Simulation summary

Hf6Ir5Rh (space group P-1), neutral Hf interstitial, 24-atom cell by HSEsol -> DOS within ~0.4 eV of EF 0.392 states/eV per atom
VRu4Ge3 (space group I4/mmm), neutral V-on-Ru antisite, 32-atom cell by DFT-r2SCAN (remark: doubtful) -> DOS within ~0.4 eV of EF 0.371 states/eV per atom, spin polarization P close to the Fermi level 33.25 %, net magnetic moment of the simulation cell (spin only) 0.854 μ_B, largest local spin magnetic moment μ_spin 0.768 μ_B
Ni₆AgIn₄Bi (space group #44), Au_Ni (site 1 of 2), substituted fraction x = 1/18 by DFT (LDA) -> DOS within ~0.4 eV of EF 0.559 states/eV per atom
La₆RhP₂S₃ (space group #12), V_P⁰, 36-atom host supercell by DFT-HSE06 -> DOS within ~0.4 eV of EF 0.447 states/eV per atom
Cu₃AsS₄ (space group #215), Pd_Cu, Pd doping level: 16.7% by DFT-r2SCAN -> DOS within ~0.4 eV of EF 0.399 states/eV per atom
InAu₂Bi (space group #59), Au_Bi⁰, 32-atom host supercell by DFT-PBEsol -> DOS within ~0.4 eV of EF 0.389 states/eV per atom
CaAuIn2 (space group Cmcm) by DFT-PBEsol -> DOS within ~0.4 eV of EF 0.325 states/eV per atom
ScAg₄ (space group #87), Pb_Ag, Pb doping level: 25% by HISS (remark: doubtful: the average over energy may be far from the value at the Fermi level itself, and can even change the other way) -> DOS within ~0.4 eV of EF 0.248 states/eV per atom
LaCr₂Si₂C (space group #123), Sb_Cr, substituted fraction x = 1/8 by DFT-r2SCAN -> DOS within ~0.4 eV of EF 0.480 states/eV per atom, spin polarization P close to the Fermi level 7.57 %, net magnetic moment of the simulation cell (spin only) 8.696 μ_B, largest local spin magnetic moment μ_spin 1.963 μ_B
La2Cu3AuAs4 (space group C222) by SG4 -> DOS within ~0.4 eV of EF 0.243 states/eV per atom
Pt8Al21 (space group I41/a) by DFT-PBEsol -> DOS within ~0.4 eV of EF 0.211 states/eV per atom
Pt₂Si (space group #139), Ga_Pt, Ga doping level: 12.5% by DFT (LDA) -> DOS within ~0.4 eV of EF 0.365 states/eV per atom